According to r²SCAN + T-matrix and Boltzmann transport, carbon-site hydrogen (H_C) in 4H-silicon carbide (P63mc, No. 186) (4H polytype, H displaced from the quasi-cubic C site, q = +1, defect density 1e20 cm^-3, without phonon-carrier scattering) (remark: this method missed its lab check on dopants that give free carriers; the defect's scattering is probably a little low) has a ⟨τph-def⁻¹⟩ at 2 THz (IFC perturbation only) of 7.4 ns⁻¹, a ⟨τph-def⁻¹⟩ at 3 THz (IFC perturbation only) of 260 ns⁻¹, a ⟨τph-def⁻¹⟩ at 4 THz (IFC perturbation only) of 150 ns⁻¹, a ⟨τph-def⁻¹⟩ at 6 THz (IFC perturbation only) of 210 ns⁻¹, a ⟨τph-def⁻¹⟩ at 8 THz (IFC perturbation only) of 160 ns⁻¹ and a ⟨τph-def⁻¹⟩ at 12 THz (IFC perturbation only) of 110 ns⁻¹.
At the PBEsol (partly with r²SCAN force constants) + T-matrix and Boltzmann transport level, a molybdenum interstitial (Mo_i) in cubic diamond (carbon) (N_defect = 1E+20 cm-3, zero defect charge) (remark: the same calculation in r2SCAN missed its lab check; from a small supercell, whose images affect the defect strongly) shows a ⟨τph-def⁻¹⟩ at 4 THz (IFC perturbation only) of 0.42 ns⁻¹, a ⟨τph-def⁻¹⟩ at 6 THz (IFC perturbation only) of 2.2 ns⁻¹, a ⟨τph-def⁻¹⟩ at 8 THz (IFC perturbation only) of 7.3 ns⁻¹, a ⟨τph-def⁻¹⟩ at 12 THz (IFC perturbation only) of 54 ns⁻¹, a ⟨τph-def⁻¹⟩ at 16 THz (IFC perturbation only) of 200 ns⁻¹ and a ⟨τph-def⁻¹⟩ at 24 THz (IFC perturbation only) of 150 ns⁻¹.
According to HSE06 (partly with r²SCAN force constants) + T-matrix and Boltzmann transport, Co on Ga's site in beta-Ga2O3 (C2/m) (octahedral Ga site, neutral, 1e20 defects/cm³) (remark: the same calculation in r2SCAN missed its lab check) has a ⟨τph-def⁻¹⟩ at 1.5 THz (IFC perturbation only) of 0.33 ns⁻¹, a ⟨τph-def⁻¹⟩ at 2 THz (IFC perturbation only) of 1.2 ns⁻¹, a ⟨τph-def⁻¹⟩ at 3 THz (IFC perturbation only) of 4.5 ns⁻¹, a ⟨τph-def⁻¹⟩ at 4 THz (IFC perturbation only) of 22 ns⁻¹ and a ⟨τph-def⁻¹⟩ at 6 THz (IFC perturbation only) of 47 ns⁻¹.
At the PBEsol (partly with r²SCAN force constants) + T-matrix and Boltzmann transport level, nitrogen-site chlorine (Cl_N) in wurtzite aluminum nitride (1 x 10^20 uncharged defects per cm³, chlorine relaxed away from the ideal site) (remark: the same calculation in r2SCAN missed its lab check; the change in the bonds probably reaches beyond the atoms calculated) shows a ⟨τph-def⁻¹⟩ at 2 THz (IFC perturbation only) of 12 ns⁻¹, a ⟨τph-def⁻¹⟩ at 3 THz (IFC perturbation only) of 290 ns⁻¹, a ⟨τph-def⁻¹⟩ at 4 THz (IFC perturbation only) of 230 ns⁻¹, a ⟨τph-def⁻¹⟩ at 6 THz (IFC perturbation only) of 120 ns⁻¹, a ⟨τph-def⁻¹⟩ at 8 THz (IFC perturbation only) of 160 ns⁻¹ and a ⟨τph-def⁻¹⟩ at 12 THz (IFC perturbation only) of 220 ns⁻¹.
At the PBEsol (partly with r²SCAN force constants) + T-matrix and Boltzmann transport level, Al on Ge's site in diamond-cubic Ge (Fd-3m) (charge -1, no free-carrier scattering, 1e20 defects/cm³) (remark: the same calculation in r2SCAN missed its lab check on dopants that give free carriers; the host's gap nearly or wholly closes in this functional) shows a ⟨τph-def⁻¹⟩ at 0.5 THz (IFC perturbation only) of 0.010 ns⁻¹, a ⟨τph-def⁻¹⟩ at 1 THz (IFC perturbation only) of 0.20 ns⁻¹, a ⟨τph-def⁻¹⟩ at 1.5 THz (IFC perturbation only) of 2.3 ns⁻¹, a ⟨τph-def⁻¹⟩ at 2 THz (IFC perturbation only) of 23 ns⁻¹, a ⟨τph-def⁻¹⟩ at 3 THz (IFC perturbation only) of 17 ns⁻¹ and a ⟨τph-def⁻¹⟩ at 4 THz (IFC perturbation only) of 0.83 ns⁻¹.
According to r²SCAN + T-matrix and Boltzmann transport, substitutional gadolinium (Gd_Si) in silicon-I (charge state +1, off-center Gd, free-carrier scattering neglected, defect concentration 1×10²⁰ cm⁻³) (remark: this method missed its lab check on dopants that give free carriers) has a ⟨τph-def⁻¹⟩ at 1 THz (IFC perturbation only) of 0.34 ns⁻¹, a ⟨τph-def⁻¹⟩ at 1.5 THz (IFC perturbation only) of 1.9 ns⁻¹, a ⟨τph-def⁻¹⟩ at 2 THz (IFC perturbation only) of 11 ns⁻¹, a ⟨τph-def⁻¹⟩ at 3 THz (IFC perturbation only) of 68 ns⁻¹, a ⟨τph-def⁻¹⟩ at 4 THz (IFC perturbation only) of 180 ns⁻¹ and a ⟨τph-def⁻¹⟩ at 6 THz (IFC perturbation only) of 140 ns⁻¹.
At the r²SCAN + T-matrix and Boltzmann transport level, gallium-site scandium (Sc_Ga) in zinc-blende gallium arsenide (N_defect = 1E+20 cm-3, zero defect charge) (remark: this method missed its lab check) shows a ⟨τph-def⁻¹⟩ at 0.5 THz (IFC perturbation only) of 0.075 ns⁻¹, a ⟨τph-def⁻¹⟩ at 1 THz (IFC perturbation only) of 1.7 ns⁻¹, a ⟨τph-def⁻¹⟩ at 1.5 THz (IFC perturbation only) of 20 ns⁻¹, a ⟨τph-def⁻¹⟩ at 2 THz (IFC perturbation only) of 100 ns⁻¹, a ⟨τph-def⁻¹⟩ at 3 THz (IFC perturbation only) of 37 ns⁻¹ and a ⟨τph-def⁻¹⟩ at 4 THz (IFC perturbation only) of 2.7 ns⁻¹.
At the PBEsol (partly with r²SCAN force constants) + T-matrix and Boltzmann transport level, zinc-site germanium (Ge_Zn) in indium gallium zinc oxide (R3m, No. 160) (ordered model, q = +2, n_def = 1×10²⁰ cm⁻³, without phonon-carrier scattering) (remark: the same calculation in r2SCAN missed its lab check on dopants that give free carriers; the defect's scattering is probably a little low; the real, disordered material conducts heat much less well) shows a ⟨τph-def⁻¹⟩ at 0.5 THz (IFC perturbation only) of 0.030 ns⁻¹, a ⟨τph-def⁻¹⟩ at 1 THz (IFC perturbation only) of 0.52 ns⁻¹, a ⟨τph-def⁻¹⟩ at 1.5 THz (IFC perturbation only) of 3.4 ns⁻¹, a ⟨τph-def⁻¹⟩ at 2 THz (IFC perturbation only) of 27 ns⁻¹, a ⟨τph-def⁻¹⟩ at 3 THz (IFC perturbation only) of 32 ns⁻¹ and a ⟨τph-def⁻¹⟩ at 4 THz (IFC perturbation only) of 59 ns⁻¹.
According to r²SCAN + T-matrix and Boltzmann transport, magnesium-site platinum (Pt_Mg) in rock-salt magnesium oxide (defect charge +2, concentration 1e20 cm⁻³, carrier-phonon scattering not included) (remark: this method missed its lab check on dopants that give free carriers; the defect's scattering is probably a little low) has a ⟨τph-def⁻¹⟩ at 2 THz (IFC perturbation only) of 0.031 ns⁻¹, a ⟨τph-def⁻¹⟩ at 3 THz (IFC perturbation only) of 0.18 ns⁻¹, a ⟨τph-def⁻¹⟩ at 4 THz (IFC perturbation only) of 0.65 ns⁻¹, a ⟨τph-def⁻¹⟩ at 6 THz (IFC perturbation only) of 6.1 ns⁻¹, a ⟨τph-def⁻¹⟩ at 8 THz (IFC perturbation only) of 42 ns⁻¹ and a ⟨τph-def⁻¹⟩ at 12 THz (IFC perturbation only) of 160 ns⁻¹.